Formula & Space group & System & Theory & Result \\
\hline
MgHf$_3$N$_4$ & Pm$\bar{3}$m, No. 221 & temperature: 300 & PET-MAD, anharmonic (SCPH), static frequency at 300 K, on a structure that the potential relaxed and DFT didn't & lowest static optical phonon frequency at Γ (SCPH, ML potential, 300 K) 138 cm^-1 \\
Sc$_3$Hf$_2$Sb$_3$ & P6$_3$/mcm, No. 193 & (10$\bar{1}$2) face & r2SCAN+rVV10 & vacuum work function 3.8 eV \\
Tb$_3$ReB$_7$ & Cmcm, No. 63 & - & DFT-r2SCAN & formation energy from the elements -0.7 eV/atom \\
Zr$_3$ZnC & Cmcm, No. 63 & - & DFT-r2SCAN & net spin moment 0.0 μB per atom \\